Ga2SiS in I-42d, tetragonal by HSE06 => mass per unit volume 3.816 g/cm3, mean nearest-neighbour distance 2.400 Å, unit-cell edge length a 5.552 Å, c 11.27 Å, average bond length from Si to its 4 closest atoms 2.384 Å
Co2AlSi3 in Pn-3m, cubic by PET-OMAD-S (machine-learned potential) => bulk modulus K 158 GPa
Ag2Cu3Al3 in R32, rhombohedral, with the lattice vectors of Ag2Zn3Al3 by OFR2 => D(E) averaged from about 0.2 eV below to about 0.2 eV above E_F 0.335 states/eV per atom
K2TaRuO6 in Fm-3m, cubic by rev-vdW-DF2+SOC => D(E) averaged from about 0.2 eV below to about 0.2 eV above E_F 0.444 states/eV per atom, largest atomic spin magnetic moment 0.840 Bohr magnetons, magnitude of the largest atomic orbital magnetic moment 0.023 Bohr magnetons
MgHg2Zn2Te5 in Imm2, orthorhombic by GGA-PBEsol => calculated bandgap 0.3 eV
Al4S4TeSe in Cm, -4.5% biaxial strain in the (100) plane by r2SCAN+D3(BJ) => b lattice parameter 3.452 Å, c 5.796 Å, mass per unit volume 3.401 g/cm3, mean nearest-neighbour distance 2.274 Å, distance from sulfur to the closest atom in its first coordination shell 2.174 Å, distance from sulfur to the furthest atom in its first coordination sphere 2.375 Å
BaCa2Bi2 in P-3m1, trigonal by GGA-PBEsol => θ_D from elastic constants 169.5 K
BaPtIrGe2 in I-4m2, tetragonal by HSE06 => D(E) averaged from about 0.2 eV below to about 0.2 eV above E_F 0.322 states/eV per atom